First-principles data

r2SCAN+rVV10//rev-vdW-DF2 gives SiH2I2* → SiH2I* + I* on the Si-terminated C54-TiSi2(111) surface (remark: the same calculation in rev-vdW-DF2 missed its lab check; a pose with a barely broken bond is lower; it probably has a faster way to split) a transition-state energy relative to the adsorbed reactant of 0.41 eV.
r2SCAN + a Boltzmann size-effect model gives L12 AgPt3 [Pm-3m] (monocrystalline with (110) top facet, current flow in the plane of that facet and normal to [001], zero surface specularity) (remark: not checked against measurements; its bulk resistivity comes from a calculation that missed its lab check) a resistivity of a 5 nm wide square wire at 295 K of 20.2 μΩ-cm, a resistivity of a 10 nm wide square wire at 295 K of 15.3 μΩ-cm and a resistivity of a 20 nm wide square wire at 295 K of 12.4 μΩ-cm.
DFT (r2SCAN) gives the (Hf_Si–C_Si) defect complex in beta-silicon nitride [P6_3/m] (charge 0, C1 but nearly Cs symmetry, local vibrational mode: the 2nd highest of 2) (remark: may lie within the host's longitudinal optical band) a kinetic energy distribution (KED) fraction for the C atom in the defect of 0.54, a KE(N)/KE(mode) for N at 1.40 Å from defect C (higher ratio of 2 such atoms) of 0.11, a kinetic energy distribution (KED) fraction for the more weakly contributing of 2 N atoms located 1.40 Å from the defect C of 0.11 and an inclination to the c axis of the motion of the carbon atom in the defect of 1 deg.
RPBE predicts that interstitial O in Al5W [P6322] (remark: not checked against measurements) has a defect formation energy relative to the lowest-energy O site at the Al-rich limit where a native defect becomes spontaneous of 0.00 eV, a defect formation energy relative to the lowest-energy O site at the W-rich limit where a native defect becomes spontaneous of 0.00 eV and a formation energy relative to the most stable O site, at the midpoint of the chemical potential range of 0.00 eV.
HISS + one-dimensional multiphonon theory with HSE06 coupling gives a technetium dopant on a gallium site in monoclinic gallium oxide (Ga site with 6 O ligands, mean bond length 2.00 Å, net spin moment 3 μB when the charge is +1 and 2 μB when it is 0) (remark: other routes probably dominate; such values missed their lab check badly, and real capture can be far faster) a direct multiphonon electron capture cross-section at room temperature, charge state +1 of 5.7e-16 cm².
r2SCAN+rVV10//rev-vdW-DF2 gives scission of chemisorbed CH3CHCH into adsorbed CH3CCH and adsorbed H on CsCl-type RuSi(110) with Ru/Si termination (remark: not checked against measurements) an energy of reaction with all species adsorbed separately of 0.57 eV.
r2SCAN with HSE06 band edges gives a C_Al center in alpha-aluminum oxide [R-3c] (growth conditions chosen to minimise the dopant's formation energy, chemical potentials of 0 eV (C) and -5.2 eV (Al) referenced to the elements) (remark: not checked against measurements) a formation energy at the VBM for charge state +1 of 0.03 eV, a formation energy at the VBM for charge state 0 of 4.54 eV, a formation energy at the VBM for charge state -1 of 10.09 eV, a formation energy at the VBM for charge state -2 of 15.96 eV and a formation energy with the Fermi level at midgap of 4.08 eV.
DFT (r2SCAN) gives O_i migration in tantalum nitride (TaN) [P-6m2] (O at the maximum of the energy profile for [001] diffusion, with 3 N and 6 Ta as neighbors) a lower O vibrational frequency ħω normal to the jump path in a rigid host lattice of 94 meV and a higher O vibrational frequency ħω normal to the jump path in a rigid host lattice of 94 meV.